DFT results

Crystal	Symmetry	Case	Theory	Remark	Result
carbon diselenide	P4$_{2}$/mnm, no. 136	at p = 1.5 GPa	r2SCAN+D3(BJ)	doubtful	directionally averaged hole effective mass (harmonic mean) 0.648 m_0
Li$_{2}$GeTe$_{3}$	Cm, no. 8	atomic ordering with Imm2 symmetry	MACE-MPA-0 (machine-learned potential)	-	mean atomic volume 31 A^3/atom